DFT results

Crystal  Symmetry  Case  Theory  Result
MgSrSi  Pnma  -  CHGNet 0.3.0+D3(BJ) (machine-learned potential)  mean atomic volume 24.1 Å³ per atom
Co4CN  Fdd2  -  PET-OMat-S (machine-learned potential)  bulk elastic modulus 244 GPa
AlGa2ScN4  Ama2  -  DFT-r2SCAN  conduction-band effective mass 0.46 m_0
Al3Pt2  P-3m1  Ta_{Al} center (6-fold site), 1 out of 18  HISS  average DOS within approximately ±0.4 eV of the Fermi level 0.171 states/eV per atom
Pu2O2S  P-3m1  -  DFT-r2SCAN  largest local magnetic moment (spin contribution) 4.929 μB
Rb2PdF5  P4/mmm  -  DFT-r2SCAN  lattice parameter along the a axis 6.030 angstrom; unit-cell parameter c 4.221 angstrom
Cs4H2FBr  Pmmm  -  PET-MAD-S 1.6 (machine-learned potential)  G_VRH 6.96 GPa; Hill-averaged Young's modulus 17.71 GPa; ω_max(Γ) of the simulation cell 638.0 cm^-1; VRH Poisson's ratio 0.273; longitudinal acoustic velocity (polycrystalline average) 2.472 km s⁻¹; transverse acoustic velocity vT in polycrystalline form 1.382 km s⁻¹
Pd9Mn2Zr  P4/mmm  Zn_{Pd} center (site 4 of 4), 1 out of 18  DFT-r2SCAN  average DOS within approximately ±0.4 eV of the Fermi level 0.534 states/eV per atom; near-EF spin polarization 5.52 %; total spin magnetic moment of the cell 17.68 μB; largest local magnetic moment (spin contribution) 4.117 μB